Simulation summary

## Y5Fe2 (space group C2/c, no. 15)
MACE-MPA-0 (machine-learned potential) results
shear modulus (Hill average): 22.40 GPa
Young's modulus (Hill average): 58.52 GPa
Poisson's ratio (Hill average): 0.306
longitudinal speed of sound in a polycrystal: 3.916 km/s
transverse speed of sound in a polycrystal: 2.070 km/s
elastic Debye temperature: 234.9 K

## Ba2In2AsP (space group Pmn21, no. 31)
SevenNet-0 (machine-learned potential) results
shear modulus (Hill average): 12.55 GPa
Young's modulus (Hill average): 33.08 GPa
highest zone-centre vibration of the computed cell: 185.5 cm⁻¹
energy of mixing from BaInP and BaInAs in the Pnma structure: 1.305 meV/atom
Poisson's ratio (Hill average): 0.318
longitudinal speed of sound in a polycrystal: 3.006 km/s

## In2Ga3As2Sb3 (space group Imm2, no. 44)
PET-OMAD-S+D3(BJ) (machine-learned potential) results
shear modulus (Hill average): 24.69 GPa
Young's modulus (Hill average): 64.47 GPa
Poisson's ratio (Hill average): 0.305
Vickers hardness (empirical estimate): 3.729 GPa
longitudinal speed of sound in a polycrystal: 3.907 km/s
transverse speed of sound in a polycrystal: 2.067 km/s

## In4Al4AsP5Sb2 (space group P1, no. 1)
SevenNet-l3i5+D3(BJ) (machine-learned potential) results
shear modulus (Hill average): 28.44 GPa
Young's modulus (Hill average): 74.11 GPa
highest zone-centre vibration of the computed cell: 424.1 cm⁻¹
energy of mixing from In2Al2P3Sb and In2Al2As3Sb in the Cm structure: 2.993 meV/atom
Poisson's ratio (Hill average): 0.303
Vickers hardness (empirical estimate): 4.295 GPa

## ZnS (space group C222)
PET-MAD-S 1.6+D3(BJ) (machine-learned potential) results
shear modulus (Hill average): 43.33 GPa
Young's modulus (Hill average): 112.1 GPa
Poisson's ratio (Hill average): 0.294
measured: ZnS (phase not stated): Poisson's ratio 0.3; ZnS (zinc blende, F-43m): Young's modulus 74.5 GPa; ZnS (β, F-43m): shear modulus 31.2 GPa

## HfZr5C4N2 (space group C2/m, no. 12)
SevenNet-l3i5 (machine-learned potential) results
shear modulus (Hill average): 134.0 GPa
Young's modulus (Hill average): 336.6 GPa
highest zone-centre vibration of the computed cell: 635.0 cm⁻¹
energy of mixing from Zr3C2N and Hf3C2N in the P-3m1 structure: 2.328 meV/atom
Poisson's ratio (Hill average): 0.256
longitudinal speed of sound in a polycrystal: 7.293 km/s

## LaB2C (space group R-3m, no. 166)
PET-OMat-S (machine-learned potential) results
shear modulus (Hill average): 102.7 GPa
Young's modulus (Hill average): 248.4 GPa
elastic constant C11: 326.9 GPa
elastic constant C12: 63.76 GPa
elastic constant C13: 65.10 GPa
elastic constant C33: 250.1 GPa

## BaGe7As12 (space group R-3, no. 148)
SevenNet-l3i5 (machine-learned potential) results
shear modulus (Hill average): 11.72 GPa
Young's modulus (Hill average): 30.47 GPa
elastic constant C11: 44.31 GPa
elastic constant C12: 18.29 GPa
elastic constant C13: 16.09 GPa
elastic constant C33: 39.34 GPa

## ZrHgS2 (space group R-3m, no. 166)
PET-MAD-S 1.6 (machine-learned potential) results
shear modulus (Hill average): 11.77 GPa
Young's modulus (Hill average): 28.65 GPa
elastic constant C11: 82.59 GPa
elastic constant C12: 14.45 GPa
elastic constant C13: -1.70 GPa
elastic constant C33: 15.71 GPa

## Pd7InSb2As2 (space group C2/m, no. 12)
PET-OMAD-S (machine-learned potential) results
shear modulus (Hill average): 32.08 GPa
Young's modulus (Hill average): 87.92 GPa
Poisson's ratio (Hill average): 0.370
longitudinal speed of sound in a polycrystal: 4.126 km/s
transverse speed of sound in a polycrystal: 1.873 km/s
elastic Debye temperature: 235.8 K

## Pt2AuCu5 (space group I4/mmm, no. 139)
EAM (force field) results
shear modulus (Hill average): 38.33 GPa
Young's modulus (Hill average): 105.7 GPa
elastic constant C11: 222.4 GPa
elastic constant C12: 90.87 GPa
elastic constant C13: 132.7 GPa
elastic constant C33: 155.5 GPa

## NaRuO3 (space group C2/m, no. 12)
MACE-MPA-0 (machine-learned potential) results
remark: doubtful: it relaxed to a cell whose proportions differ from the given one's by over 8%
shear modulus (Hill average): 21.61 GPa
Young's modulus (Hill average): 58.32 GPa
highest zone-centre vibration of the computed cell: 533.3 cm⁻¹
Poisson's ratio (Hill average): 0.349
longitudinal speed of sound in a polycrystal: 4.702 km/s
transverse speed of sound in a polycrystal: 2.262 km/s

## CsRbTlSb (space group Imm2, no. 44)
PET-OMat-S (machine-learned potential) results
shear modulus (Hill average): 4.44 GPa
Young's modulus (Hill average): 11.66 GPa
Poisson's ratio (Hill average): 0.314
longitudinal speed of sound in a polycrystal: 1.814 km/s
transverse speed of sound in a polycrystal: 0.945 km/s
elastic Debye temperature: 88.18 K

## Cs3RbAu4O4 (space group Imm2, no. 44)
HSE06 results
shear modulus (Hill average): 9.76 GPa
Young's modulus (Hill average): 25.87 GPa
energy of mixing from RbAuO and CsAuO in the I4/mmm structure: 4.173 meV/atom
Poisson's ratio (Hill average): 0.325
longitudinal speed of sound in a polycrystal: 2.343 km/s
transverse speed of sound in a polycrystal: 1.192 km/s

## KZrF5 (space group Immm, no. 71)
SevenNet-l3i5+D3(BJ) (machine-learned potential) results
shear modulus (Hill average): 12.96 GPa
Young's modulus (Hill average): 34.30 GPa
Poisson's ratio (Hill average): 0.323
longitudinal speed of sound in a polycrystal: 4.368 km/s
transverse speed of sound in a polycrystal: 2.233 km/s
elastic Debye temperature: 271.9 K

## Cu2P (space group Fm-3m, no. 225)
MACE-MPA-0 (machine-learned potential) results
shear modulus (Hill average): 45.16 GPa
Young's modulus (Hill average): 119.3 GPa
elastic constant C11: 158.9 GPa
elastic constant C12: 87.21 GPa
elastic constant C44: 52.72 GPa
Poisson's ratio (Hill average): 0.321